{"formula": "orthorhombic FeRu₃Al₁₂", "sg": "No. 38", "case": "-2.25% biaxial strain in the (001) plane", "xc": "HSE06 hybrid DFT", "remark": "doubtful: the k-points may have missed a band edge, or a crossing of bands", "calculated Eg [eV]": 0.30}
{"formula": "trigonal In₂Al₄P₅Sb", "sg": "No. 156", "xc": "M06-SX", "calculated Eg [eV]": 0.94}
{"formula": "triclinic C₄H₅N₃O₅", "sg": "No. 2", "case": "-1.2% biaxial strain in the (001) plane", "xc": "r2SCAN+D3(BJ)", "calculated Eg [eV]": 2.81}
{"formula": "CsGeTaS5", "sg": "P-1", "case": "+3.6% biaxial strain in the (001) plane, other dimensions held", "xc": "HSE06 hybrid DFT", "calculated Eg [eV]": 2.03, "experiment": "unstrained CsGeTaS5 (triclinic): band gap = 1.99 eV"}
{"formula": "chalcopyrite zinc silicon arsenide", "sg": "No. 122", "case": "-3.6% biaxial strain in the (110) plane, other dimensions held", "xc": "HSEsol", "calculated Eg [eV]": 1.33, "experiment": "unstrained ZnSiAs2 (I-42d): band gap = 1.74 eV"}
{"formula": "Ba4PtNi", "sg": "C2/m", "case": "on the lattice of Ba4PtPd", "xc": "r2SCAN meta-GGA", "calculated Eg [eV]": 0.00}
{"formula": "tetragonal MnFe₄Al₃", "sg": "No. 123", "xc": "DFT-LDA", "remark": "doubtful", "calculated Eg [eV]": 0.00}
{"formula": "tetragonal tungsten bronze K₂LaNb₅O₁₅", "sg": "No. 127", "case": "-1.2% biaxial strain in the (001) plane", "xc": "HSE06 hybrid DFT", "calculated Eg [eV]": 3.30}